Computed values

MgK2H4 (I4/mmm), biaxially strained by +3.6% in the (001) plane by AM05 (remark: without LO-TO splitting) -> highest-frequency Γ mode without LO–TO splitting 1049 cm⁻¹
In2AlP2Sb (I-4m2) by PBE (remark: without LO-TO splitting) -> highest-frequency Γ mode without LO–TO splitting 363 cm⁻¹